Simulation summary

According to WC+SOC, hcp Ni (space group P63/mmc) has a magnetization M of 0.61 μ_B/atom. When Ni (fcc, Fm-3m) is measured, the saturation moment per atom is 0.6 μB.
According to vdW-DF-cx, YC2 (space group Cmmm) (remark: doubtful: the cells may differ in a second way, such as a distortion that only some of them made, so their differences needn't come from the stated change) has a DOS within ~0.4 eV of E$_F$ of 0.319 states/eV per atom.
According to rev-vdW-DF2, Ir$_2$BaP$_2$ (space group I4/mmm, no. 139) (with the lattice vectors of BaIr$_2$As$_2$) has a computed band gap of 0.00 eV.
According to HSE06 hybrid DFT, Ca5VO6 (space group C2/m) (remark: not the ground state) has a largest single-site spin moment (m$_{max}$) of 2.465 Bohr magnetons.
At the PET-MAD-S 1.6 (machine-learned potential) level, SrMgZn2Ge2 (space group P-3m1) (-2.4% biaxial strain in the (0001) plane, other dimensions held) shows an E(ε) − E(0) of 13.29 meV/atom and a mean in-plane normal stress in the tension-positive convention of -4.573 GPa.
According to vdW-DF, fluorite-type CoSi$_2$ (space group Fm$\bar{3}$m, no. 225) has a DOS within ~0.4 eV of E$_F$ of 0.385 states/eV per atom.
At the GGA-PBEsol level, paramontroseite VO2 (space group Pnma) (-1.2% biaxial strain in the (010) plane) shows a DOS within ~0.4 eV of E$_F$ of 0.513 states/eV per atom, a spin polarisation near the Fermi level of 84.95 %, a largest single-site spin moment (m$_{max}$) of 0.834 Bohr magnetons, an E(ε) − E(0) of 1.602 meV/atom and a mean in-plane normal stress in the tension-positive convention of -2.102 GPa.
At the HISS level, SbAlF6 (space group R-3) shows a volume of 15.1 A^3/atom.
At the GGA-PBEsol level, Sn$_5$STe$_4$ (space group C2/m, no. 12) shows an arithmetic mean of the Voigt and Reuss shear moduli of 29.58 GPa, a Hill Young's modulus E$_H$ of 73.92 GPa, a polycrystalline Poisson's ratio ν (Hill average) of 0.250, a polycrystalline longitudinal sound velocity of 3.719 km s⁻¹, a transverse acoustic velocity v$_T$ in polycrystalline form of 2.148 km s⁻¹ and an elastic Debye temperature θ$_D$ of 229.9 K.
According to r2SCAN meta-GGA, Ge$_5$Si$_7$ (space group P3m1, no. 156) has a reciprocal of the direction-averaged inverse hole effective mass of 0.164 m₀.
At the r2SCAN meta-GGA level, NbS (space group Pnma) (on the lattice of VS) shows a DOS within ~0.4 eV of E$_F$ of 0.471 states/eV per atom.
According to GGA-PBEsol, RhLiCs$_2$Br$_6$ (space group P$\bar{3}$m1, no. 164) has a single-crystal elastic constant C44 of 2.58 GPa, a highest Gamma-point phonon wavenumber of the calculated cell of 289.5 cm⁻¹, a polycrystalline Poisson's ratio ν (Hill average) of 0.284, a polycrystalline longitudinal sound velocity of 2.029 km s⁻¹, a transverse acoustic velocity v$_T$ in polycrystalline form of 1.114 km s⁻¹ and an elastic Debye temperature θ$_D$ of 118.4 K.